## Ni2CoSc3 [P4/mmm]
TASK results
density of states N(E) averaged over approximately E_F ± 0.2 eV: 0.498 states/eV per atom
DOS spin polarization near E_F: -1.01 %
largest single-site spin moment (m_max): 1.210 μB

## BaNiRhP2 [I-4m2]
GGA-PBEsol results
density of states N(E) averaged over approximately E_F ± 0.2 eV: 0.850 states/eV per atom